Calculated properties

formula & space group & system & theory & theoretical bandgap energy [eV] \\
\hline
K3 Na1 S2 Se2 Zr1 & Cmm2 & - & PBEsol & 2.68 \\
Cd3 Ge1 S3 Te1 & Amm2 & -4.5% biaxial (001) strain at constant perpendicular cell length & r2SCAN & 1.14 \\
Cd4 Pb1 S5 & R3m & - & GW (G₀W₀@r2SCAN) & 2.25 \\
C11b Cr2Al & I4/mmm & - & HSEsol & 0.00 \\
Ca1 H3 Li1 & Pm-3m & - & PBEsol+D3(BJ) & 1.04 \\
As1 Ba2 Bi2 Ca2 P1 Zn2 & Cm & P = 4.5 GPa & r2SCAN & 0.37 \\
hexagonal tricobalt nitride & - & -1.5% biaxial (11-20) strain at constant perpendicular cell length & PBEsol+DMFT & 0.00 \\
In5 Ir2 & C2/c & - & LDA & 0.00 \\
Au1 Li1 O4 Sr2 & P4/mmm & - & HSE06 & 3.04 \\
Ca8Co & Fm-3m & +1.5% uniaxial strain along [110] & r2SCAN+rVV10 & 0.00 \\
Ge4 Ni1 Pd2 Pt1 & Pm & +4.5% [001] uniaxial strain & HSE06 & 0.00 \\
gamma-germanium(IV) nitride & - & (110)-plane biaxial strain: -1.6% & HSE06 & 3.34 \\
F6 Pt1 Zn1 & P-31c & - & r2SCAN & 2.68 \\
Mg6S3Se2Te & R3m & - & HSE06 & 2.24 \\
C4H12I4N2 & P-1 & - & GW (G₀W₀@r2SCAN) & 3.85 \\
Cd1 Hg1 Mg1 Te4 Zn1 & Pmm2 & +1% [010] uniaxial strain & optB86b-vdW & 0.57 \\